Calculated properties

With DFT-r2SCAN, we obtain for germanium at the (11$\bar{2}$1)[1$\bar{1}$00] symmetric tilt grain boundary in hcp ruthenium (1 solute atom per 0.84 nm²) (remark: only its sign was checked against measurements; the host has moments that may be an artifact) a free-surface minus interface segregation energy per solute atom (Rice-Wang, negative = embrittling), with the most stable site on either fracture surface of -1.83 eV and a segregation-induced change in ideal work of fracture per unit area, solute at its most stable site on either fracture surface of -0.35 J/m2.
With harmonic transition-state theory on rev-vdW-DF2, we obtain for the reaction Rh(acac)(cod)* → Rh(cyclo[CH2CH2CHCHCH2CHCHCH])(acac)* + H* on Rh(111) precovered with 7.6 O per nm² (1.57 nm² cell, acac: acetylacetonate, cod: 1,5-cyclooctadiene) (remark: this method missed its lab check on clean surfaces' barriers; the layer rearranges into a higher form than its reference, and a lower one may exist; the layer has a lower arrangement that the search missed; the search may have missed a lower arrangement of the layer; may be too fast, as any rise to the separated fragments isn't counted) a base-10 logarithm of the forward reaction rate constant in s⁻¹ at 200 °C of -3.5, a base-10 logarithm of the forward reaction rate constant in s⁻¹ at 300 °C of -0.6 and a base-10 logarithm of the forward reaction rate constant in s⁻¹ at 400 °C of 1.4.